First-principles data

| compound | symmetry | system | theory | remark | maximum spin magnetic moment on a single atom [μ_B] |
|---|---|---|---|---|---|
| CuAlTe2 | I-42d | Ni substituting for Cu, 1 in 8 | r2SCAN meta-GGA | doubtful: the run may have ended in a false, metastable or unconverged electronic or spin state | 0.722 |